Simulation summary

Task: estimate the rev-vdW-DF2 result for a parallel bilayer of WSi2N4 in AbBcBbA BcCaCcB stacking (under a vertical pressure of 2 GPa, sites lettered from the bottom, anions in capitals) (remark: not checked against measurements).
Answer: valence band edge referenced to the upper vacuum level -5.090 eV and energy of the conduction band bottom with the top-side vacuum level set to zero -3.259 eV

Q: What does r2SCAN+rVV10 give for PtSSe (Se-Pt-S from the top) on PtS₂ in the AbC BcA stacking (sites lettered from the bottom, anions in capitals, strained to a common lattice) (remark: not checked against measurements)?
A: The VB maximum position w.r.t. the vacuum above the slab (at 0.25 of the Γ→K segment) is -5.446 eV, the VBM weight on layer 1 from the bottom is 42 %, the VBM weight on layer 2 from the bottom is 58 %, the conduction band edge at a fraction 0.73 of the path from Γ to K with respect to the vacuum level above the slab is -4.256 eV, the fraction of the CBM probability density in layer 1 from the bottom is 23 % and the fraction of the CBM probability density in layer 2 from the bottom is 77 %.

Q: What does r2SCAN give for an ordered monolayer of NbOI₂-type TaOClBr with alternating Cl and Br bridges whose metals pair up across Cl (relaxed from a polar start) (remark: not checked against measurements; it has no polar well; another form is lower than the polar one)?
A: The valence band edge referenced to the upper vacuum level is -5.909 eV and the energy of the conduction band bottom with the top-side vacuum level set to zero is -4.731 eV.

Q: What does HSE06 on r2SCAN+rVV10 geometries give for 4-layer GaSe with stacking sequence AbbA-BccB-CaaC-AccA (sites lettered from the bottom, anions in capitals) (remark: not checked against measurements)?
A: The top of the valence band at 0.08 of the distance from Γ to M referred to the vacuum level above is -5.741 eV, the VBM weight on layer 1 from the bottom is 13 %, the VBM weight on layer 2 from the bottom is 36 %, the VBM weight on layer 3 from the bottom is 37 %, the VBM weight on layer 4 from the bottom is 14 % and the vacuum-aligned CBM at the Gamma point (top-side vacuum reference) is -3.615 eV.

Q: What does rev-vdW-DF2 with spin-orbit coupling give for ZnBr₂ (CdI₂ type) on HfSe₂ as a parallel bilayer in the eclipsed AbC AbC stacking (sites lettered from the bottom, anions in capitals, strained to a common lattice) (remark: not checked against measurements)?
A: The VBM at Γ relative to the vacuum level above is -5.397 eV, the VBM weight on layer 1 from the bottom is 100 %, the VBM weight on layer 2 from the bottom is 0.00 %, the E_CBM at M w.r.t. the vacuum above the top surface is -5.078 eV, the fraction of the CBM probability density in layer 1 from the bottom is 99 % and the fraction of the CBM probability density in layer 2 from the bottom is 1 %.

Q: What does HSE06 on r2SCAN+rVV10 geometries give for monolayer AlInS₂Se in the α-In₂Se₃ structure (bottom to top: S-Al-Se-In-S) (the polar form is the one with its fourfold metal below, in the reversed form with its fourfold metal above, on the polar form's lattice) (remark: not checked against measurements)?
A: The top of the valence band at 0.25 of the distance from Γ to M referred to the vacuum level above is -5.959 eV and the vacuum-aligned CBM at the Gamma point (top-side vacuum reference) is -3.720 eV.